First-principles data

crystal  system  functional  remark  log10 of the elementary-step rate constant in s⁻¹ from the adsorbed state at T = 25 °C  log10 of the elementary-step rate constant in s⁻¹ from the adsorbed state at T = 250 °C  log10 of the elementary-step rate constant in s⁻¹ from the adsorbed state at T = 600 °C
β-Si3N4(0001) with surface group densities of 6.0 nm⁻² for NH2 and 6.0 nm⁻² for NH  etch step (*N)2SiF2 + HCl(g) + NH3(g) → (*N)SiClF2 + *NH + NH3(g) (HCl breaking the Si-N back bond, with NH3 as the proton's relay; once the site has reacted with 1 HF; the site also has a dative bond to *NH2), simulation box with 1.50 nm² in-plane area  transition-state theory on r2SCAN+rVV10  this method missed its lab check on barriers; a higher saddle may lie on the way; other bonds change too; the saddle covers only a later part of the step  -35.4  -15.4  -4.9